Calculated properties

Compound; Symmetry; Theory; Result
Ba2CaZn3; Cmmm; DFT-r2SCAN; "interband imaginary permittivity ε″ at 3 eV 4.8; interband imaginary permittivity ε″ at 5 eV 2.9"
Nb2MnRu; P4/mmm; DFT-r2SCAN; "interband imaginary permittivity ε″ at 3 eV 27; interband imaginary permittivity ε″ at 5 eV 20"
Ba3Ag2Zn2P4; P-3m1; r2SCAN+rVV10; "interband imaginary permittivity ε″ at 3 eV 11; interband imaginary permittivity ε″ at 5 eV 10"
ZrIn2; I41/amd; DFT-r2SCAN; "interband imaginary permittivity ε″ at 3 eV 18; interband imaginary permittivity ε″ at 5 eV 12"
Cu5GeP; P4/mmm; DFT-r2SCAN; "interband imaginary permittivity ε″ at 3 eV 15; interband imaginary permittivity ε″ at 5 eV 7.7"
TaNbWMn; P4mm; DFT-r2SCAN; "interband imaginary permittivity ε″ at 3 eV 23; interband imaginary permittivity ε″ at 5 eV 16"
SrMg2Pd; Cmcm; DFT-r2SCAN; "interband imaginary permittivity ε″ at 0.5 eV 77; interband imaginary permittivity ε″ at 0.75 eV 43; interband imaginary permittivity ε″ at 1 eV 29; interband imaginary permittivity ε″ at 1.25 eV 25; interband imaginary permittivity ε″ at 1.5 eV 13; interband imaginary permittivity ε″ at 2 eV 7.2"
Ag2RuO4; C2/m; DFT-r2SCAN; "interband imaginary permittivity ε″ at 0.5 eV 21; interband imaginary permittivity ε″ at 0.75 eV 28; interband imaginary permittivity ε″ at 1 eV 28; interband imaginary permittivity ε″ at 1.25 eV 20; interband imaginary permittivity ε″ at 1.5 eV 14; interband imaginary permittivity ε″ at 2 eV 12"
Ba2CaSn6; P-3m1; DFT-r2SCAN; "interband imaginary permittivity ε″ at 0.5 eV 76; interband imaginary permittivity ε″ at 0.75 eV 30; interband imaginary permittivity ε″ at 1 eV 20; interband imaginary permittivity ε″ at 1.25 eV 18; interband imaginary permittivity ε″ at 1.5 eV 18; interband imaginary permittivity ε″ at 2 eV 21"
SrIrSb2; Cmcm; r2SCAN+rVV10; "interband imaginary permittivity ε″ at 3 eV 9.5; interband imaginary permittivity ε″ at 5 eV 7.9"
ScIrSi3; I4mm; DFT-r2SCAN; "interband imaginary permittivity ε″ at 0.5 eV 28; interband imaginary permittivity ε″ at 0.75 eV 36; interband imaginary permittivity ε″ at 1 eV 34; interband imaginary permittivity ε″ at 1.25 eV 27; interband imaginary permittivity ε″ at 1.5 eV 35; interband imaginary permittivity ε″ at 2 eV 31"
ZrNbSnC; P-3m1; DFT-r2SCAN; "interband imaginary permittivity ε″ at 0.5 eV 49; interband imaginary permittivity ε″ at 0.75 eV 42; interband imaginary permittivity ε″ at 1 eV 32; interband imaginary permittivity ε″ at 1.25 eV 23; interband imaginary permittivity ε″ at 1.5 eV 22; interband imaginary permittivity ε″ at 2 eV 16"